Simulation summary

Q: What does DFT-r2SCAN give for a Zn atom (bonded to 4 O; 3.11 Å from the defect) at an O vacancy (charge +2; the missing O was bonded to 2 In, 1 Ga and 1 Zn; nearest metals Zn at 2.5 Å, In at 2.5 Å, Ga at 2.7 Å, In at 2.8 Å and Zn at 3.1 Å) in am-InGaZnO4 (remark: such values missed their lab check; a learned potential made the glass)?
A: The quadrupole coupling C_Q of ⁶⁷Zn is 23.0 MHz and the field-gradient asymmetry η is 0.38.